Computed values

Formula  Space group  Functional  Remark  Formation energy referenced to the Fmm2 phases of WMo2Ru5 and WTa2Ru5 [meV atom⁻¹]
WTaMoRu5  Cm  rev-vdW-DF2  doubtful: it includes the strain energy of another functional's geometry  -1.425